DFT results

r²SCAN molecular dynamics gives one impact of a neutral 25 eV Xe atom on clean Mo(110) (incident along the normal, on a line that passes 0.87 Å from Mo at the top and 0.84 Å from Mo 2.1 Å below the top, slab at 0 K) (remark: one trajectory, not a mean) a Xe projectile depth at deepest penetration (from the topmost host atom, positive downward) of -0.96 Å, a minimum projectile–Mo distance along the trajectory of 1.92 Å and a maximum recoil energy of any Mo target atom of 11.58 eV. r²SCAN molecular dynamics predicts that one impact of a neutral 25 eV Xe atom on GaN(0001) partially Cl-terminated, 3 Cl to every 4 top-layer Ga (incident along the normal, on a line that passes 1.42 Å from Cl 1.8 Å above the top and 0.16 Å from Ga 0.1 Å below the top, slab at 0 K) (remark: one trajectory, not a mean) has a Xe projectile depth at deepest penetration (from the topmost host atom, positive downward) of -1.10 Å, a minimum projectile–Cl distance along the trajectory of 2.30 Å, a minimum projectile–Ga distance along the trajectory of 2.05 Å, a minimum projectile–N distance along the trajectory of 2.54 Å, a maximum recoil energy of any N target atom of 0.55 eV and a maximum recoil energy of any Ga target atom of 4.91 eV.